At the r2SCAN level, MgCd₆Se₅Te₂ (R3m) shows a mean electron mass of 0.11 m_e.